Simulation summary

an O vacancy with added Cl near the interface of orthorhombic Hf0.5Zr0.5O2(100) on amorphous SiO2, 0.7 Å into the orthorhombic Hf0.5Zr0.5O2 from interface 1 by HISS (remark: one site in one model; shallow levels aren't counted) → q_stable at EF = E_VBM of orthorhombic Hf0.5Zr0.5O2 1 e, q_stable at EF = E_CBM of orthorhombic Hf0.5Zr0.5O2 -1 e